First-principles data

We ran r²SCAN on r²SCAN+rVV10 geometries on a surface W atom (bonded to 10 W, and to S of the adsorbate; level with the adsorbate-free surface's top heavy atom; one of 2 alike) beside reacted MeSH (split into CH3S (on W) and H (on W)) on uncovered (110) face of tungsten (coverage 0.88 per nm²) (remark: other products may be lower) and found that its Bader charge of W (ground state) is 0.14 e and its Bader charge of W (with the core hole, counting its charge) is -0.43 e.